First-principles data

Compound, Symmetry, Theory, Unit-cell edge length a [Å], b lattice parameter [Å], c-axis lattice parameter [Å], Volumetric mass density [g/cm3], Mean NN distance [Å], Cell angle beta (conventional cell) [deg]
Bi2Sb2Se3Te3, Pm, PBE+D3(BJ), 7.285, 4.201, 10.14, 7.066, 2.910, 104.0